DFT results

- HfZrN2O [I4mm, No. 107], (100) surface plane, 4.0 Å thick film: r2SCAN specific surface energy 1.1 J m-2
- Sr2AuCu [P2_1/m, No. 11], (010) surface plane, 6.7 Å thick film: HSE06 (remark: doubtful: it includes the strain energy of another functional's geometry) specific surface energy 0.6 J m-2
- Cu7Al3 [C2/m], (100) surface, 12.8 Å film: HSE06 (remark: doubtful: it includes the strain energy of another functional's geometry) specific surface energy 1.6 J m-2
- ScAl2Si2 [P-3m1], (0001) surface, 6.2 Å film: r2SCAN specific surface energy 1.0 J m-2
- ZrPd7As2 [I4/mmm, No. 139], (100) surface plane, 4.0 Å thick film: PET-OMat-S (machine-learned potential) specific surface energy 1.2 J m-2
- La4Y4Sc [I4/mmm, No. 139], (100) surface plane, 10.6 Å thick film: r2SCAN specific surface energy 1.0 J m-2
- Sc2SbS [R3m, No. 160], (11-20) surface plane, 3.7 Å thick film: mBEEF (remark: doubtful: it includes the strain energy of another functional's geometry) specific surface energy 0.7 J m-2
- BaAs3 [P2_1/c, No. 14], (010) surface plane, 11.7 Å thick film: SevenNet-0 (machine-learned potential) specific surface energy 0.3 J m-2
- Mg2GeO4 [Fddd], (001) surface, 5.4 Å film: vdW-DF2 (remark: doubtful: it includes the strain energy of another functional's geometry) specific surface energy 1.0 J m-2
- Sr2Rh3Sb4 [Fmmm, No. 69], (001) surface plane, 13.3 Å thick film: HSE06 (remark: doubtful: it includes the strain energy of another functional's geometry) specific surface energy 0.2 J m-2
- BeOsSi [I4mm], (100) surface, 8.9 Å film: HSE06 (remark: doubtful: it includes the strain energy of another functional's geometry) specific surface energy 3.2 J m-2
- Nb5VW4 [P4/mmm, No. 123], (101) surface plane, 9.4 Å thick film: HSE06 (remark: doubtful: it includes the strain energy of another functional's geometry) specific surface energy 3.3 J m-2
- Ti2Au [I4/mmm, No. 139], (001) surface plane, 11.1 Å thick film: PBEsol specific surface energy 2.9 J m-2
- Pt4Ni3Sn [I4/mmm, No. 139], (100) surface plane, 3.9 Å thick film: PBEsol specific surface energy 2.1 J m-2
- Hf2PtNiSi2 [R3m, No. 160], (11-20) surface plane, 6.3 Å thick film: r2SCAN specific surface energy 2.3 J m-2
- Ba4InO [I4_1/a, No. 88], (001) surface plane, 4.5 Å thick film: PBEsol specific surface energy 0.4 J m-2
- ordered Ga0.7Al0.3 [C2/m, No. 12], (100) surface plane, 7.4 Å thick film: HSE06 (remark: doubtful: it includes the strain energy of another functional's geometry) specific surface energy 0.7 J m-2
- Cu2GeSSe2 [Imm2, No. 44], (010) surface plane, 11.5 Å thick film: PET-MAD-S 1.6 (machine-learned potential) specific surface energy 0.3 J m-2
- ordered Hf0.2Ti0.8C [I4/m, No. 87], (110) surface plane, 9.8 Å thick film: LDA (remark: doubtful: it includes the strain energy of another functional's geometry) specific surface energy 2.9 J m-2
- VPd5Au2 [I4/mmm], (100) surface, 9.8 Å film: SOGGA (remark: doubtful: it includes the strain energy of another functional's geometry) specific surface energy 2.0 J m-2
- ZnBi2F8 [C2/m, No. 12], (010) surface plane, 3.7 Å thick film: r²SCAN+D3(BJ) specific surface energy 0.5 J m-2
- BaMgF4 [Cmc2_1, No. 36], (010) surface plane, 21.9 Å thick film: LDA (remark: doubtful: it includes the strain energy of another functional's geometry) specific surface energy 0.4 J m-2
- Ti2W [P2_1/m, No. 11], (010) surface plane, 11.2 Å thick film: PBEsol specific surface energy 2.3 J m-2
- Pt5Au [P4/mmm, No. 123], (110) surface plane, 9.9 Å thick film: EAM (force field) specific surface energy 1.4 J m-2